DFT results

Calculations on the band of the Si-H stretch of SiH bonded to Ge and two Si (one mode per cell) at the reacting site after the step SiH2Cl2(g) → SiHCl2* + H* (at two bonded surface atoms (bare Ge and bare Ge)) on Si(110) covered with hydrogen except at the reacting site (1.3 nm² supercell) with r²SCAN+rVV10 (remark: not checked against measurements; the product may have lower forms) yield an infrared intensity (per cell, field normal to the surface) of 3.4 km/mol.
Calculations on the band of the bend of SH bonded to Ge (mixed with the rock of CH3 bonded to Si; one mode per cell) at the reacting site after the step S-H* + SiMe3(NMe2) → S-SiMe3* + HNMe2 on (SH + H)/Ge(100)-(2×1) with one pair on every dimer and all pairs oriented alike along the row (1.3 nm² supercell) with DFT (PBEsol) (remark: not checked against measurements; the product may have lower forms) yield an infrared intensity (per cell, field normal to the surface) of 0.3 km/mol.
Calculations on the band of the torsion of OH bonded to Zr (one mode per cell) at the reacting site before the step Zr-O-H* + Hf(NMe2)4 → Zr-O-Hf(NMe2)3* + HNMe2 (earlier: ZrCl4 binds at O-H and loses Cl as HCl, then H2O replaces the grafted group's Cl with OH, releasing HCl (three times)) on α-cristobalite SiO2(101) with 4.9 single silanols per nm² (1.6 nm² cell) with DFT (PBEsol) (remark: not checked against measurements; less sure, as it couples to atoms that were held; rough, from few k-points) yield an infrared intensity (per cell, summed over both in-plane directions) of 14 km/mol.
With rev-vdW-DF2, we obtain for the band of the Ru-C stretch of CH3 bonded to Ru (one mode per cell) at the reacting site after the step InMe3 → InMe2* + Me* on Ru(0001) surface with a (2×2) overlayer of O in hcp hollows at 0.25 ML coverage (1.0 nm² supercell) (remark: not checked against measurements; the product may have lower forms) an infrared intensity (per cell, field normal to the surface) of 2.6 km/mol.
Calculations on the band of the bend of OH bonded to two Al (the 3rd highest in wavenumber of 3 such; one mode per cell) at the reacting site after the step O-H* + O-Hf(OH)3* → (O)2Hf(OH)2* + H2O (earlier: HfCl4 binds at O-H and loses Cl as HCl, then H2O replaces the grafted group's Cl with OH, releasing HCl (three times)) on hydroxyl-terminated α-Al2O3(0001) (15.3 μ-OH/nm²) (1.4 nm² supercell) with DFT (PBEsol) (remark: not checked against measurements; the product may have lower forms; less sure, as it couples to atoms that were held) yield an infrared intensity (per cell, field normal to the surface) of 6.0 km/mol.
Calculations on the band of the umbrella of GeH3 bonded to Ir (one mode per cell) at the reacting site after the step GeH4 → GeH3* + H* on clean Ir(111) (1.0 nm² supercell) with r²SCAN+rVV10 (remark: not checked against measurements; the product may have lower forms) yield an infrared intensity (per cell, field normal to the surface) of 110 km/mol.
With DFT (PBEsol), we obtain for the band of the antisymmetric C-H stretch of CH3 bonded to three Mo (one mode per cell) at the reacting site after the step GaMe3 → GaMe2* + Me* on bare Mo(110) (1.1 nm² cell) (remark: not checked against measurements; the product may have lower forms) an infrared intensity (per cell, field normal to the surface) of 0.0 km/mol.
With r²SCAN+rVV10, we obtain for the band of the symmetric Hf-N stretch of N bonded to two C and Hf (mixed with the rock of CH3 bonded to N; symmetric N-C stretch of CH3 bonded to N; one mode per cell) at the reacting site after the step O-H* + Hf(NMe2)4 → O-Hf(NMe2)3* + HNMe2 on saturated AlN(10-10) with one Al–OH bond per topmost Al and one N–H bond per topmost N (0.9 nm² supercell) (remark: not checked against measurements; noisy force constants; the product may have lower forms) an infrared intensity (per cell, field normal to the surface) of 4.8 km/mol.
With r²SCAN+rVV10, we obtain for the band of the Si-N stretch of N bonded to two C and Si (mixed with the symmetric N-C stretch of CH3 bonded to N; one mode per cell) at the reacting site before the step O-H* + O-SiMe2(NMe2)* → (O)2SiMe2* + HNMe2 (earlier: SiMe2(NMe2)2 binds at O-H and loses NMe2 as HNMe2) on amorphous InGaZnO4 with 6.9 OH per nm² (1.2 nm² cell) (remark: not checked against measurements; one small patch, and a learned potential made the glass) an infrared intensity (per cell, field normal to the surface) of 7.4 km/mol.
With r²SCAN+rVV10, we obtain for the band of the twist of NH2 bonded to Hf and Si (mixed with the wag of NH2 bonded to Hf and Si; one mode per cell) at the reacting site after the step N-H* + HfCl4 → N-HfCl3* + HCl on β-Si3N4(10-10) with 4.5 NH2/nm² and 4.5 NH/nm² (1.3 nm² supercell) (remark: not checked against measurements; the product may have lower forms) an infrared intensity (per cell, field normal to the surface) of 26 km/mol.
With rev-vdW-DF2, we obtain for the band of the less bonded S-H stretch of hydrogen-bonded SH2 bonded to Zn (one mode per cell) on zinc-blende ZnS(110) slab bearing two intact H2S, one SH and one H for every three surface Zn atoms (1.2 nm² supercell) (remark: not checked against measurements) an infrared intensity (per cell, field normal to the surface) of 1.4 km/mol.
Calculations on the band of the symmetric Si-C stretch of CH3 bonded to Si (one mode per cell) at the reacting site after the step SiMe3Cl → SiMe3* + Cl* on bare monoclinic HfO2(-111) (1.3 nm² cell) with rev-vdW-DF2 (remark: not checked against measurements; the product may have lower forms) yield an infrared intensity (per cell, field normal to the surface) of 0.3 km/mol.